First-principles data

Task: estimate the DD-r2SCAN result for Rh replacing Si (RhSi) in beta-silicon nitride (P6_3/m, No. 176) (total magnetization (μB): 1 for q = -2, 0 for q = -3, metastable minimum for q = -2) (remark: one charge is never the lowest (negative U); the spin is unsure; a lower electronic state was found; the carrier changes its orbital on the way; one vibration describes it poorly; such barriers missed their lab check, and real ones can be far lower).
Answer: classical capture barrier from the configuration-coordinate curves (electron capture at charge -2) 0.26 eV, Marcus capture barrier (electron capture at charge -2) 0.00 eV and Marcus capture barrier (hole capture at charge -3) 2.07 eV